1. TlSbF6 in R-3m: r2SCAN+U magnetic moment 0.00 Bohr magnetons per atom
2. Cs16Cu15AuSe16 in C2/m: HSEsol magnetic moment 0.00 Bohr magnetons per atom
3. AgCuZnGeS4 in I-4: HSE06 magnetic moment 0.00 Bohr magnetons per atom
4. Mg2MnF6 in P-31m: r2SCAN+U (remark: the magnetic order is undecided) magnetic moment 0.00 Bohr magnetons per atom
5. TaVB3 in Cmcm: r2SCAN magnetic moment 0.00 Bohr magnetons per atom
6. GdCuS2 in P21/c: r2SCAN+rVV10 (remark: the magnetic order is undecided) magnetic moment 0.00 Bohr magnetons per atom
7. LiNi9O10 in P-1: r2SCAN magnetic moment 0.05 Bohr magnetons per atom
8. LaRhIn in P-62m: r2SCAN magnetic moment 0.00 Bohr magnetons per atom
9. CsGaS3 in P21/c: r2SCAN magnetic moment 0.00 Bohr magnetons per atom
10. Zr36CrGe17N18 in Amm2: PBEsol (remark: the magnetic order is undecided) magnetic moment 0.00 Bohr magnetons per atom
11. Ti4NbBi4 in I4/m: r2SCAN (remark: the magnetic order is undecided) magnetic moment 0.20 Bohr magnetons per atom
12. HgGaSbTe in Pmm2: r2SCAN+rVV10 magnetic moment 0.00 Bohr magnetons per atom
13. Sb2(SeO3)3 in P21/c: HSE06 magnetic moment 0.00 Bohr magnetons per atom
14. ordered MgSiSb0.5P1.5 in C2: HSE06 magnetic moment 0.00 Bohr magnetons per atom
15. Zn16Hf7OsO32 in C2/m: r2SCANh (remark: the magnetic order is undecided) magnetic moment 0.04 Bohr magnetons per atom
16. fluorite CdF2 in Fm-3m: r2SCAN magnetic moment 0.00 Bohr magnetons per atom